Computed values

compound  symmetry  system  functional  remark  result
GeSi3  P-4m2  at 3 GPa  HSE03  -  calculated band gap 0.7 eV
TiMoS₃Se  P3m1, no. 156  -  r2SCAN+D3(BJ)  -  lattice constant a 3.280 Å; lattice constant c 12.29 Å; density 4.626 g/cm³; mean distance to the nearest neighbour 2.435 Å
LiCu₂SbS₄  I-4, no. 82  -  PET-OMat-S (machine-learned potential)  -  shear modulus (Hill average) 22.80 GPa; Young's modulus (Hill average) 59.80 GPa; elastic constant C11 71.70 GPa; elastic constant C12 43.28 GPa; elastic constant C13 43.54 GPa; elastic constant C33 72.20 GPa
Sn2Si3C4Ge  I-4m2  -  HSE06  -  calculated band gap 0.0 eV
NiAu₅ intermetallic  Cmmm, no. 65  -  r2SCAN+rVV10  -  formation energy 0.1 eV per atom
TaZrMo₄ intermetallic  F-43m, no. 216  on the lattice of HfZrMo4  PBEsol  -  density of states within about 0.2 eV of the Fermi level 0.665 states/eV per atom
In3SbS3  Cm  -  M06-SX  -  calculated smallest direct gap 0.836 eV
CsAuCaTe2  Cmme  -  PBEsol  -  electron effective mass 0.54 electron masses
Zr₃Ti₃Ge₂Sb  P-62m, no. 189  -  HISS  -  calculated band gap 0.0 eV
Mg2Zn2Se3Te  C2  -  PBEsol  without LO-TO splitting  highest zone-center phonon 286 cm⁻¹
PtAg₃ intermetallic  Pm-3m, no. 221  -  r2SCAN  -  lattice constant a 4.051 Å; density 12.96 g/cm³; mean distance to the nearest neighbour 2.865 Å; mean distance from Ag to its 12 nearest neighbours 2.865 Å
Sr3In4O9  R3  -  SevenNet-0 (machine-learned potential)  -  volume 15 Å³ per atom